Simulation summary

crystal, system, method, theoretical largest energy gap near the Fermi level [eV], theoretical gap between the highest occupied and lowest unoccupied levels [eV]
half-Heusler PtTiGe, "sodium substituting for titanium (NaTi), sublattice concentration 1/8", hybrid DFT (HSE06), 1.141, 0.000